First-principles data

## clean GaAs(110) with adsorbed MoO2Cl2, coverage 0.74 per nm², intact
ωB97M-V//r2SCAN+rVV10 results
remark: the same calculation in r2SCAN+rVV10 missed its lab check
E_ad (negative values indicate attraction to the surface): -1.26 eV

## N2H4/cubic TaN(100) adsorption system (bare surface, distorted), coverage 0.65 per nm², intact
RPBE results
remark: the same calculation in r2SCAN+rVV10 missed its lab check; the thin slab distorts; the surface is metastable, as it has a lower form
E_ad (negative values indicate attraction to the surface): -0.82 eV

## TiCl4 adsorbed on fluorinated MgO(111), with 13.1 bridging F per nm², coverage 1.09 per nm², intact
RPBE-D3//r2SCAN+rVV10 results
remark: not checked against measurements
E_ad (negative values indicate attraction to the surface): -0.44 eV

## WOCl4 adsorbed on OH-terminated amorphous Al2O3 (7.2 OH nm⁻²), coverage 0.90 per nm², intact
HSE06-D3//r2SCAN+rVV10 results
remark: not checked against measurements; one small patch, and a learned potential made the glass; the surface is metastable, as it has a lower form; a bond of the surface opens
E_ad (negative values indicate attraction to the surface): -1.89 eV

## adsorption of Pd(acac)2 on bare Cu(111), coverage 0.67 per nm², intact
vdW-DF2 results
remark: the same calculation in r2SCAN+rVV10 missed its lab check
E_ad (negative values indicate attraction to the surface): -1.13 eV

## HNMe2 adsorbed on hydroxylated monoclinic HfO2(-111), with 2.3 terminal OH, 2.3 bridging OH and 2.3 H2O per nm², coverage 0.76 per nm², intact
r2SCAN+rVV10 results
remark: not checked against measurements
E_ad (negative values indicate attraction to the surface): -1.29 eV

## Ru(acac)2(CO)2 adsorbed on Ru(0001) precovered with 1.9 acac per nm², 1.59 nm² cell, acac: acetylacetonate
RPBE//rev-vdW-DF2 results
remark: the same calculation in rev-vdW-DF2 missed its lab check on clean surfaces
adsorption energy, with more negative values meaning stronger binding: 2.15 eV
adsorption energy difference from the bare surface (positive if weaker): 1.62 eV

## CH3I adsorbed on Al-terminated γ-TiAl(110)
rev-vdW-DF2 results
remark: this method missed its lab check
adsorption energy, with more negative values meaning stronger binding: -0.42 eV
energy of formation from CH4(g), HI(g) and H2(g): 0.24 eV

## H2O adsorbate on the N/Ti-terminated TiN(100) facet
optB88-vdW//rev-vdW-DF2 results
remark: the same calculation in rev-vdW-DF2 missed its lab check
adsorption energy, with more negative values meaning stronger binding: -0.64 eV

## (2,4-dimethylpentadienyl)(ethylcyclopentadienyl)ruthenium adsorbed on Si(100)-(2×1), with one Cl on each dimer atom, coverage 0.85 per nm², intact
HSE06-D3//r2SCAN+rVV10 results
remark: not checked against measurements; the gap nearly closes, so it's sensitive to the cell and method
E_ad (negative values indicate attraction to the surface): -0.68 eV

## atomic O adsorbed on fluorinated bixbyite In2O3(111), with 10.1 F per nm², coverage 0.56 per nm²
r2SCAN+rVV10 results
remark: not checked against measurements; one of several forms of this termination; a bond of the surface opens
E_ad (negative values indicate attraction to the surface): -1.77 eV
E(adsorbate/surface) − E(surface) − ½E(O2): 1.06 eV

## N2 adsorbed on the α-cristobalite SiO2 (101) surface (4.9 single silanols nm⁻²), coverage 0.61 per nm², intact
rev-vdW-DF2//r2SCAN+rVV10 results
remark: the same calculation in r2SCAN+rVV10 missed its lab check
E_ad (negative values indicate attraction to the surface): -0.14 eV

## freestanding MoS2 monolayer with adsorbed CF2, coverage 0.72 per nm², intact
rev-vdW-DF2//r2SCAN+rVV10 results
remark: not checked against measurements
E_ad (negative values indicate attraction to the surface): -0.16 eV

## octafluorocyclobutane adsorbed on amorphous InGaZnO4 with 6.9 OH per nm², coverage 0.86 per nm², intact
HSE06-D3//r2SCAN+rVV10 results
remark: not checked against measurements; one small patch, and a learned potential made the glass; the surface is metastable, as it has a lower form
E_ad (negative values indicate attraction to the surface): -0.44 eV

## CF2 adsorbed on fluorinated β-Ga2O3(010), with 2.9 terminal F and 8.7 bridging F per nm², coverage 0.73 per nm², intact
HSE06-D3//r2SCAN+rVV10 results
remark: not checked against measurements; the surface is metastable, as it has a lower form; a bond of the surface opens
E_ad (negative values indicate attraction to the surface): -1.76 eV

## cyclic adsorbate cyclo[CH2CH2CH2CH2CH2CH2] on a Mo(110) slab
r2SCAN+rVV10//rev-vdW-DF2 results
remark: the same calculation in rev-vdW-DF2 missed its lab check
adsorption energy, with more negative values meaning stronger binding: -0.74 eV
E_f (vs. CH4(g), H2(g)): 3.60 eV